| formula | space group | case | functional | remark | result |
|---|---|---|---|---|---|
| ordered Ga0.25Al0.75P | P-43m | Sr-for-Ga substitution (Sr_Ga), an ordered alloy | HSE | not checked against measurements | maximum stable charge state, q_max 1 e; minimum stable charge q_min -1 e |
| ordered Mg0.25Zn0.75Se | P-43m | Ti-for-Mg substitution (Ti_Mg), an ordered alloy | DD-RSH-CAM | this method missed its lab check | maximum stable charge state, q_max 2 e; minimum stable charge q_min 0.00 e |
| Ga7AlAs8 | F-43m | Bi on Ga's site, an ordered alloy, on the 4a site with 4 As neighbours at a mean 2.46 Å | r2SCAN with HSE06 band edges | a charge may not be stable | maximum stable charge state, q_max 2 e |
| Sb_Hf point defect in suspended monolayer 1T-HfS2 | - | - | HSE | - | highest thermodynamically stable charge state 1 e; most negative thermodynamically stable charge -1 e |
| ordered Ga0.75Al0.25P | P-43m | Br-for-P substitution (Br_P), an ordered alloy | r2SCAN with HSE06 band edges | a further charge may be stable | maximum stable charge state, q_max 2 e; minimum stable charge q_min 0.00 e |
| C1 N4 Si2 | Aea2 | La-for-C substitution (La_C) | DD-RSH-CAM | a further charge may be stable; this method missed its lab check | maximum stable charge state, q_max 3 e |
| dysprosium oxide (Dy2O3) | Ia-3 | Au interstitial (Au_i) | HSE | a lower state may be missing; the carriers may be the host's own; a charge may not be stable; a further charge may be stable; this method missed its lab check | maximum stable charge state, q_max 4 e |
| YAG (Y3Al5O12) | Ia-3d | Re-for-Al substitution (Re_Al), on the 16a site with 6 O neighbours at a mean 1.92 Å | HSE | the carriers may be the host's own; a charge may not be stable | maximum stable charge state, q_max 4 e |
| InAlP2 | P-4m2 | O on P's site | HSE | this method missed its lab check | maximum stable charge state, q_max 1 e; minimum stable charge q_min -1 e |
| ordered Mg0.5Zn0.5Se | P-4m2 | Si-for-Mg substitution (Si_Mg), an ordered alloy | HSE | - | maximum stable charge state, q_max 2 e; minimum stable charge q_min 0.00 e |
| orthorhombic Sb2Se3 | Pnma | Cd-for-Sb substitution (Cd_Sb), on the 4c site with 6 Se neighbours at a mean 2.95 Å | r2SCAN+rVV10 with HSE06 band edges | this method missed its lab check | maximum stable charge state, q_max 1 e; minimum stable charge q_min -1 e |
| InAl3P4 | P-43m | Cu on In's site, an ordered alloy | HSE | a charge may not be stable; this method missed its lab check | maximum stable charge state, q_max 1 e |
| ordered GeSe0.25S0.75 | P-1 | Bi-for-Se substitution (Bi_Se), an ordered alloy | HSE | not checked against measurements | maximum stable charge state, q_max 1 e; minimum stable charge q_min -1 e |
| Bi3 Sb1 Te6 | R-3m | Br-for-Te substitution (Br_Te), an ordered alloy, on the 3a site with 6 Bi neighbours at a mean 3.26 Å | r2SCAN+rVV10 with HSE06 band edges | a further charge may be stable; this method missed its lab check | maximum stable charge state, q_max 1 e; minimum stable charge q_min 0.00 e |
| luzonite-type Ga0.75Al0.25As | - | Mo-for-Al substitution (Mo_Al), an ordered alloy | DD-RSH-CAM | - | maximum stable charge state, q_max 1 e; minimum stable charge q_min -1 e |
| zinc-blende ZnS | F-43m | H on S's site | DD-RSH-CAM | this method missed its lab check | maximum stable charge state, q_max 1 e; minimum stable charge q_min -1 e |